Calculated properties

crystal  system  theory  remark  min. C-H bond distance [Å]  longest C–H bond [Å]  d(C–Si) [Å]  adsorbate–substrate bond distance d(C–Al) [Å]  height h above the top non-H atom of the adsorbate-free slab [Å]
AlN(0001), with three F for every four top Al atoms  C atom (bonded to 3 H and Si, and to Al of the surface) of intact adsorbed SiMe3(NMe2), coverage 1.00 per nm²  r2SCAN+rVV10  the slab has an unscreened polarization field; a bond of the surface opens  1.09  1.10  1.88  2.29  0.4